Computed values

With DFT-r2SCAN, we obtain for the W_{i} defect in monoclinic HfO2 (P21/c) (net spin 0 μB at charge +6 and 1 μB at charge +5) (remark: an unsure charge correction; such energies were too low in their lab check) a vertical emission energy for radiative electron capture at charge state +6 of 3.34 eV.

Calculations on an ordered monolayer of the alcohol C8H18O (R-OH → RO* + ½ H2, R = octyl) on clean Cu(100) single-crystal surface (3.94 molecules per nm², 1 per cell) with BEEF-vdW on rev-vdW-DF2 geometries (remark: this kind of calculation missed its lab check; such changes were mostly too negative) yield a coating-induced work function change of -1.38 eV.

Calculations on a free-standing (11-20) film of 8 cation layers cut from hexagonal (P-3m1) La2O3 (indexed on a 3.9 × 3.9 × 6.1 Å cell, with 2 HF taken up on each face per 41 Å² cell) with r2SCAN+rVV10 (remark: the same calculation in HSE06 missed its lab check; sensitive to the arrangement of H; the k-mesh can miss a band edge) yield a bulk-referenced ionization potential (average of the two surfaces) of 5.18 eV.

With DFT-r2SCAN, we obtain for an O atom (neighbours Zn at 1.90 Å (which has 4 O), Zn at 2.01 Å (5 O), In at 2.06 Å (5 O); 3.16 Å from the defect) at an O vacancy holding one H (charge -1; as H on metal; the missing O was bonded to 3 In and 1 Zn; nearest metals Zn at 1.7 Å, In at 1.9 Å, In at 2.7 Å, Zn at 3.1 Å and In at 3.2 Å) in amorphous In-Ga-Zn oxide (In:Ga:Zn = 5:1:6) (remark: such values missed their lab check; a learned potential made the glass; metals trap two of the electrons, and in HSE06 such forms are almost never as stable as charge +1) a ¹⁷O quadrupole coupling constant (C_Q) of -2.88 MHz and an EFG tensor asymmetry of 0.78.

Calculations on the Fe_{Si} defect in zinc-blende SiC (net spin 2 μB at charge +2 and 1 μB at charge +1) with DFT-HSE06 (remark: the spin is unsure; such values missed their lab check) yield a luminescence band width at 0 K for capture of an electron by the defect with charge +2 of 0.30 eV.

With r2SCAN ΔSCF on r2SCAN+rVV10 geometries, we obtain for a C atom (in C9H21O3Ti; bonded to H, O and 2 C; one of 3 alike) of the adsorbed product of the step O-H* + Ti(OiPr)4 → O-Ti(OiPr)3* + iPrOH on OH/H-terminated Ge(100)-(2×1) (one of each per dimer, all OH on the same side of the dimer row) (coverage 0.78 per nm²) (remark: its lab check passed, but had no case like this; the product may have lower forms) a C 1s core-level binding energy (CLBE, from the surface's pre-adsorption vacuum level, aligned to one measured peak) of 291.27 eV.

With r2SCAN+rVV10, we obtain for the band of the bend of CH bonded to two C and Ru (the 5th highest in wavenumber of 5 such; one mode per cell) at the reacting site after the step RuCp2 → C10H9Ru* + H* (RuCp2 dissociates at a C-H bond of a ring) on Ru(0001), with a quarter layer of O in hcp hollows (2×2) (1.0 nm² cell) (remark: not checked against measurements; the product may have lower forms) an absolute IR intensity A per cell (E-field perpendicular to the surface) of 2.3 km/mol.

Calculations on a shorted capacitor of wurtzite Al0.67Sc0.33N (0001) between Ti-ended TiN(111) electrodes (8 cation planes thick, ordered alloy with zigzag chains of the rarer cation, rock-salt TiN strained to fit the film, single domain, with 1/3 O added for each outermost cation at its top interface, polarized away from the top interface, planes counted from the interface that the polarization points away from) with r2SCAN+rVV10 (remark: not checked against measurements; the electrode is strained by up to 5.6%; an interface reacted) yield a mean net Bader charge on the cations of cation layer 1 of 2.12 e, a mean net Bader charge on the cations of cation layer 2 of 2.20 e, a mean net Bader charge on the cations of cation layer 3 of 2.23 e, a mean net Bader charge on the cations of cation layer 4 of 2.22 e, a mean net Bader charge on the cations of cation layer 5 of 2.22 e and a mean net Bader charge on the cations of cation layer 6 of 2.22 e.

Calculations on the reaction Sn-O + HBr → Sn-Br + H-O of one molecule with one Sn-O bond in vitreous SnO2 (at one 1.98 Å bond picked for a low product, with the attacked Sn bonded to 6 O, and the leaving O to 2 Sn at an angle of 125° to the bond) with PBE0-D3(BJ) on r2SCAN+rVV10 geometries (remark: a learned potential made the glass) yield a theoretical band gap at Γ of the host cell before the molecule is added of 2.87 eV.

Calculations on the band of the antisymmetric deformation of CH3 bonded to Al (6 modes per cell) at the reacting site after the step O-SiMe3* + [AlMe2(OiPr)]2 → O-Al2Me3(OiPr)2* + SiMe4 (earlier: SiMe3(NMe2) binds at O-H and loses NMe2 as HNMe2) on α-cristobalite SiO2(101) with 4.9 single silanols per nm² (1.6 nm² cell) with DFT-PBEsol (remark: such values missed their lab check in r2SCAN+rVV10; the product may have lower forms) yield an ω_harm (intensity-weighted mean) of 1385 cm-1.

With TASK on r2SCAN+rVV10 geometries, we obtain for a shorted capacitor of tetragonal (P4mm) BaTiO3 (001) between Ru(0001) electrodes (11 cation planes thick, ending in TiO2, hcp Ru strained to fit the film, abrupt single-domain model) (remark: the same calculation in r2SCAN+rVV10 missed its lab check; carriers spilled into the film in r2SCAN+rVV10, so barriers and fields reflect a pinned band edge, not the interface; includes any change in the interface's bonding) a change in the interfacial barrier E_C − E_F on ferroelectric switching (P away from minus toward the electrode) of 0.37 eV.

Calculations on diffusion of interstitial niobium in MoN (Pnma) (axes b < c < a) with RPBE on r2SCAN geometries (remark: not checked against measurements; the perfect host can distort, which makes this less sure) yield a migration energy along [010] of 2.50 eV, a 3D migration barrier of 2.58 eV, a highest saddle-point energy along the Nb diffusion path relative to bulk Nb of 8.95 eV, an energy of the true interstitial relative to the lowest-energy configuration, in which it occupies a host site of 1.60 eV and an activation energy for migration as a true interstitial, with no stop on a host atom's site of 1.79 eV.